Calculated properties

Q: What does DFT (r2SCAN) give for a C interstitial defect in tungsten [Pm-3n] (lowest-energy site, C coordinated by 5 W)?
A: The shortest C-W interatomic distance is 1.96 Å and the separation of the carbon atom from the closest ideal C-neighboring tungsten lattice site is 1.61 Å.